Calculated properties

- amorphous In-Ga mixed oxide with a molar In-to-Ga ratio of 1:2, nearest metal to an H on metal at an O vacancy holding one H (charge -1; with two electrons trapped on metals): r2SCAN ΔSCF (remark: not checked against measurements; a learned potential made the glass; without the cell's charged background, about 0.2 eV higher per unit of positive charge; some sites may ionize in a larger cell; some sites aren't minima in HSE06; some sites include a lasting rearrangement of the glass; most sites are probably less stable than at charge +1) core-level Ga 2p binding-energy shift (relative to its element's mean in the defect-free film, mean over 21 sites where that is Ga) -0.14 eV, core-level Ga 2p binding-energy shift (relative to its element's mean in the defect-free film, lowest of 21 sites where that is Ga) -0.50 eV, core-level Ga 2p binding-energy shift (relative to its element's mean in the defect-free film, highest of 21 sites where that is Ga) 0.33 eV, core-level Ga 2p binding-energy shift (relative to its element's mean in the defect-free film, mean over the 12 sites where it's bonded to 3 O and 1 H) -0.19 eV, core-level Ga 2p binding-energy shift (relative to its element's mean in the defect-free film, mean over the 9 sites where it's bonded to 4 O and 1 H) -0.08 eV